Simulation summary

## SrIn₂Bi, (100) surface slab, around 10 Å in thickness, indices relative to the ordered structure's axes, outermost In exchanged for Al
DFT-PBEsol results
calculated energy gap: 0.00 eV

## tetragonal TiIrAl₂ (I4̄m2, No. 119), (100) face, 7.8-Å-thick slab
hybrid DFT (HSE06) results
calculated energy gap: 0.00 eV

## Cd₃Zn₂S₅, (100) surface slab, slab thickness ca. 8 Å, Miller indices {110} referred to the underlying cubic lattice
DFT (LDA) results
calculated energy gap: 1.80 eV

## rhombohedral Mg₂Zn₃S₂Te₃ (R3m, No. 160), (112̄0) face, 6.3-Å-thick slab
hybrid DFT (HSE06) results
calculated energy gap: 3.01 eV

## orthorhombic CsPrCdSe₃ (Cmcm, No. 63)
DFT-PBEsol results
calculated energy gap: 0.00 eV

## MgHg4O5 (I4/m)
hybrid DFT (HSE06) results
calculated energy gap: 0.00 eV

## orthorhombic Pd₃CuZn (Cmcm, No. 63), (110) face, 7.9-Å-thick slab
DFT-PBEsol results
calculated energy gap: 0.00 eV

## orthorhombic Cd₃Zn₂SeTe₄ (Imm2, No. 44), (010) face, 4.4-Å-thick slab
DFT-PBEsol results
calculated energy gap: 1.54 eV

## Mn4AlC2As (P-6m2), (11-20) surface, 7.3 Å film
hybrid DFT (HSE06) results
calculated energy gap: 0.00 eV

## LiCrBr4 (P2/m), sheet, 2 layers
vdW-DF-C09 results
calculated energy gap: 0.74 eV

## monoclinic Ga₃AlSeTe₅ (Cm, No. 8)
DFT-PBEsol results
calculated energy gap: 0.42 eV

## tetragonal Ti₂TaNi₂Al₅ (P4/mbm, No. 127), (100) face, 12.9-Å-thick slab
hybrid DFT (HSE06) results
calculated energy gap: 0.00 eV